{"formula": "calcium copper iridium oxide (Ca₂CuIrO₆)", "sg": "P1̄", "xc": "r2SCAN+U", "mean Bader basin volume (Ca) [Å³]": 11.7, "mean Bader basin volume (Cu) [Å³]": 9.0, "mean Bader basin volume (Ir) [Å³]": 10.4, "mean Bader basin volume (O) [Å³]": 12.3}
{"formula": "Rb₂MgPo₂", "sg": "Ibam", "xc": "r2SCAN+rVV10", "mean Bader basin volume (Rb) [Å³]": 32.5, "mean Bader basin volume (Mg) [Å³]": 7.9, "mean Bader basin volume (Po) [Å³]": 69.6}
{"formula": "platinum indium germanide (PtInGe)", "sg": "R3̄m", "xc": "DFT (r2SCAN)", "mean Bader basin volume (Pt) [Å³]": 23.6, "mean Bader basin volume (In) [Å³]": 19.2, "mean Bader basin volume (Ge) [Å³]": 17.0}
{"formula": "GdYPBr₂", "sg": "P3m1", "xc": "r2SCAN+rVV10", "mean Bader basin volume (Gd) [Å³]": 17.7, "mean Bader basin volume (Y) [Å³]": 15.4, "mean Bader basin volume (P) [Å³]": 29.7, "mean Bader basin volume (Br) [Å³]": 36.7}
{"formula": "silver(I) hexafluoroantimonate", "sg": "P3̄1c", "xc": "DFT (r2SCAN)", "mean Bader basin volume (Ag) [Å³]": 20.6, "mean Bader basin volume (Sb) [Å³]": 8.2, "mean Bader basin volume (F) [Å³]": 16.0}
{"formula": "thorium neptunium nitride (Th₃NpN₆)", "sg": "R3̄", "xc": "DFT (r2SCAN)", "mean Bader basin volume (Th) [Å³]": 19.9, "mean Bader basin volume (Np) [Å³]": 15.2, "mean Bader basin volume (N) [Å³]": 16.0}
{"formula": "potassium cobalt formate", "sg": "C2/c", "xc": "r2SCAN+U", "mean Bader basin volume (K) [Å³]": 19.6, "mean Bader basin volume (Co) [Å³]": 9.4, "mean Bader basin volume (H) [Å³]": 6.3, "mean Bader basin volume (C) [Å³]": 6.0, "mean Bader basin volume (O) [Å³]": 16.0}
{"formula": "cesium indium titanium chloride (Cs₂InTiCl₆)", "sg": "Immm", "xc": "r2SCAN+U+rVV10", "mean Bader basin volume (Cs) [Å³]": 40.2, "mean Bader basin volume (In) [Å³]": 25.9, "mean Bader basin volume (Ti) [Å³]": 9.5, "mean Bader basin volume (Cl) [Å³]": 32.7}
{"formula": "ZrFe4Ga8", "sg": "I4/mmm", "xc": "DFT (r2SCAN)", "mean Bader basin volume (Zr) [Å³]": 15.4, "mean Bader basin volume (Fe) [Å³]": 12.6, "mean Bader basin volume (Ga) [Å³]": 15.0}
{"formula": "CaAg4In8", "sg": "I4/mmm", "xc": "DFT (r2SCAN)", "mean Bader basin volume (Ca) [Å³]": 16.5, "mean Bader basin volume (Ag) [Å³]": 20.9, "mean Bader basin volume (In) [Å³]": 24.3}
{"formula": "Pb₂CdO₂IBr", "sg": "Cm", "xc": "r2SCAN+rVV10", "mean Bader basin volume (Pb) [Å³]": 24.9, "mean Bader basin volume (Cd) [Å³]": 16.3, "mean Bader basin volume (O) [Å³]": 14.0, "mean Bader basin volume (I) [Å³]": 40.8, "mean Bader basin volume (Br) [Å³]": 34.6}
{"formula": "Ti₆Sn₂ON", "sg": "C2/m", "xc": "DFT (r2SCAN)", "mean Bader basin volume (Ti) [Å³]": 11.6, "mean Bader basin volume (Sn) [Å³]": 27.8, "mean Bader basin volume (O) [Å³]": 10.7, "mean Bader basin volume (N) [Å³]": 11.8}
{"formula": "cesium manganese telluride (CsMnTe₂)", "sg": "C2/m", "xc": "r2SCAN+rVV10", "mean Bader basin volume (Cs) [Å³]": 37.6, "mean Bader basin volume (Mn) [Å³]": 13.9, "mean Bader basin volume (Te) [Å³]": 43.0}
{"formula": "sodium radium oxide (Na₆RaO₄)", "sg": "P4₂/nmc", "xc": "DFT (r2SCAN)", "mean Bader basin volume (Na) [Å³]": 9.6, "mean Bader basin volume (Ra) [Å³]": 34.0, "mean Bader basin volume (O) [Å³]": 23.6}
{"formula": "arsenic(III) selenide", "sg": "P2₁/m", "xc": "r2SCAN+rVV10", "mean Bader basin volume (As) [Å³]": 18.2, "mean Bader basin volume (Se) [Å³]": 27.7}
{"formula": "Y₄PSe₃", "sg": "I4/mmm", "xc": "DFT (r2SCAN)", "mean Bader basin volume (Y) [Å³]": 15.9, "mean Bader basin volume (P) [Å³]": 31.8, "mean Bader basin volume (Se) [Å³]": 31.4}
{"formula": "La-Ni-Au compound LaNiAu", "sg": "C2/m", "xc": "DFT (r2SCAN)", "mean Bader basin volume (La) [Å³]": 22.0, "mean Bader basin volume (Ni) [Å³]": 17.9, "mean Bader basin volume (Au) [Å³]": 26.6}
{"formula": "BaLaFeO4", "sg": "Pnma", "xc": "r2SCAN+U", "mean Bader basin volume (Ba) [Å³]": 23.1, "mean Bader basin volume (La) [Å³]": 17.4, "mean Bader basin volume (Fe) [Å³]": 9.0, "mean Bader basin volume (O) [Å³]": 13.9}
{"formula": "Ba-Cu-Zn compound BaCu₂Zn", "sg": "R3̄m", "xc": "DFT (r2SCAN)", "mean Bader basin volume (Ba) [Å³]": 30.6, "mean Bader basin volume (Cu) [Å³]": 19.4, "mean Bader basin volume (Zn) [Å³]": 19.8}
{"formula": "Ta-V-Pt compound Ta₆VPt", "sg": "Pm3̄", "xc": "DFT (r2SCAN)", "mean Bader basin volume (Ta) [Å³]": 16.9, "mean Bader basin volume (V) [Å³]": 13.1, "mean Bader basin volume (Pt) [Å³]": 23.0}
{"formula": "SrTa4O11", "sg": "P6322", "xc": "DFT (r2SCAN)", "mean Bader basin volume (Sr) [Å³]": 16.5, "mean Bader basin volume (Ta) [Å³]": 9.0, "mean Bader basin volume (O) [Å³]": 13.7}
{"formula": "BaSrCoO4", "sg": "P21/m", "xc": "r2SCAN+U", "mean Bader basin volume (Ba) [Å³]": 25.0, "mean Bader basin volume (Sr) [Å³]": 16.7, "mean Bader basin volume (Co) [Å³]": 8.7, "mean Bader basin volume (O) [Å³]": 16.7}
{"formula": "Rh₄Ge₃Si", "sg": "Pm", "xc": "DFT (r2SCAN)", "mean Bader basin volume (Rh) [Å³]": 16.5, "mean Bader basin volume (Ge) [Å³]": 13.4, "mean Bader basin volume (Si) [Å³]": 11.3}
{"formula": "iron silicide (Fe₅Si₃)", "sg": "Cmmm", "xc": "DFT (r2SCAN)", "mean Bader basin volume (Fe) [Å³]": 10.5, "mean Bader basin volume (Si) [Å³]": 10.4}
{"formula": "Sr-Zn-Ga compound Sr₂ZnGa₃", "sg": "Fmmm", "xc": "DFT (r2SCAN)", "mean Bader basin volume (Sr) [Å³]": 20.9, "mean Bader basin volume (Zn) [Å³]": 25.4, "mean Bader basin volume (Ga) [Å³]": 28.8}
{"formula": "La-Pd compound La₂Pd₃", "sg": "Cmce", "xc": "DFT (r2SCAN)", "mean Bader basin volume (La) [Å³]": 22.5, "mean Bader basin volume (Pd) [Å³]": 22.8}
{"formula": "W-Ru compound WRu₅", "sg": "Amm2", "xc": "DFT (r2SCAN)", "mean Bader basin volume (W) [Å³]": 13.3, "mean Bader basin volume (Ru) [Å³]": 14.0}
{"formula": "La-Ru-Ga compound La₃Ru₃Ga", "sg": "Cmcm", "xc": "DFT (r2SCAN)", "mean Bader basin volume (La) [Å³]": 22.5, "mean Bader basin volume (Ru) [Å³]": 23.6, "mean Bader basin volume (Ga) [Å³]": 18.2}
{"formula": "Sc₈AsP₃Te₄", "sg": "R3̄m", "xc": "DFT (r2SCAN)", "mean Bader basin volume (Sc) [Å³]": 11.5, "mean Bader basin volume (As) [Å³]": 30.5, "mean Bader basin volume (P) [Å³]": 29.1, "mean Bader basin volume (Te) [Å³]": 36.2}
{"formula": "ZnBeTe2", "sg": "P-4m2", "xc": "r2SCAN+rVV10", "mean Bader basin volume (Zn) [Å³]": 16.4, "mean Bader basin volume (Be) [Å³]": 3.2, "mean Bader basin volume (Te) [Å³]": 40.6}
{"formula": "La-Mg-Zn compound La₂MgZn₆", "sg": "P3̄m1", "xc": "DFT (r2SCAN)", "mean Bader basin volume (La) [Å³]": 24.2, "mean Bader basin volume (Mg) [Å³]": 8.1, "mean Bader basin volume (Zn) [Å³]": 21.4}
{"formula": "La3Ag6In5", "sg": "Immm", "xc": "DFT (r2SCAN)", "mean Bader basin volume (La) [Å³]": 24.1, "mean Bader basin volume (Ag) [Å³]": 23.0, "mean Bader basin volume (In) [Å³]": 24.5}